Crystal  Case  Theory  Result
[AuCl(OH)]⁻ anion in water  linear, singlet  B3LYP-D4/C-PCM with 12 explicit outer waters  mean bond length from Au to Cl 2.319 Å; mean bond length from Au to hydroxide 2.034 Å; number of hydrogen bonds donated to the outer waters 1; number of hydrogen bonds accepted from the outer waters 4
aqueous [AuCl2(OH)(H2O)]  square planar, singlet  B3LYP-D4/C-PCM with 12 explicit outer waters  mean bond length from Au to Cl 2.327 Å; mean bond length from Au to hydroxide 1.975 Å; mean bond length from Au to water 2.042 Å; number of hydrogen bonds donated to the outer waters 2; number of hydrogen bonds accepted from the outer waters 3